Calculated properties

Calculations on tetragonal TaMo$_{4}$ (#87) with SG4 yield a theoretical band gap of 0.00 eV.
Calculations on orthorhombic CdTiAlGa (#47) (3 + 3 superlattice) with DFT (PBEsol) yield a theoretical band gap of 0.00 eV.
Calculations on rhombohedral Ti$_{2}$Al$_{3}$Pt$_{3}$ (#166) (2 + 2 superlattice) with HSEsol yield a theoretical band gap of 0.00 eV.
Calculations on monoclinic Co$_{8}$FeAg (#10) (1 + 1 superlattice) with HSE06 hybrid DFT yield a theoretical band gap of 0.00 eV.
Calculations on Fe3Ge (Pm-3n) with PBEsol+DMFT yield a theoretical band gap of 0.00 eV.
With HSEsol, we obtain for α-Ta2C (P-3m1) a theoretical band gap of 0.00 eV. In the lab, it shows a band gap of 0 eV (a metal, no gap).
With HSE06 hybrid DFT, we obtain for AlSb (P42/mnm) a theoretical band gap of 1.32 eV. In experiments on AlSb (F-43m), the band gap is 1.63 eV (300 K, bulk).
With r²SCAN+D3(BJ), we obtain for trigonal HfTiBr$_{6}$ (#162) a theoretical band gap of 0.00 eV.